Simulation summary

Q: What does r2SCAN give for monoclinic Ga$_{2}$O$_{3}$ (β phase, C2/m) with a substitutional Sb density of 9.5×10²⁰/cm³ (2.5% of the Ga lattice sites) (periodic array of neutral dopants, site beside 6 O, at the undoped r2SCAN lattice, site symmetry m) (remark: not checked against measurements)?
A: The lattice strain along a if the cell were freed is 0.482 %, the lattice strain along b if the cell were freed is 0.560 %, the lattice strain normal to a and b if the cell were freed is 0.324 %, the Δa/a per unit doping concentration is 4.78 Å^3 and the computed lattice-strain contribution to the doping-induced band gap change is -0.108 eV.

Q: What does r2SCAN give for monoclinic Ga$_{2}$O$_{3}$ (β phase, C2/m) with a substitutional H density of 6.3×10²⁰/cm³ (1.11% of the O lattice sites) (periodic array of neutral dopants, site beside 3 Ga (1 of them tetrahedral), at the undoped r2SCAN lattice, site symmetry m) (remark: not checked against measurements; another form is close in energy, and other methods may prefer it)?
A: The lattice strain along a if the cell were freed is 0.075 %, the lattice strain along b if the cell were freed is 0.196 %, the lattice strain normal to a and b if the cell were freed is 0.143 %, the Δa/a per unit doping concentration is 2.17 Å^3 and the computed lattice-strain contribution to the doping-induced band gap change is -0.032 eV.

Task: estimate the r2SCAN result for monoclinic Ga$_{2}$O$_{3}$ (β phase, C2/m) with a substitutional Sb density of 6.3×10²⁰/cm³ (1.67% of the Ga lattice sites) (periodic array of neutral dopants, site beside 6 O, at the undoped r2SCAN lattice, site symmetry m) (remark: not checked against measurements; another form is close in energy, and other methods may prefer it).
Answer: lattice strain along a if the cell were freed 0.342 %, lattice strain along b if the cell were freed 0.376 %, lattice strain normal to a and b if the cell were freed 0.204 %, Δa/a per unit doping concentration 4.85 Å^3 and computed lattice-strain contribution to the doping-induced band gap change -0.073 eV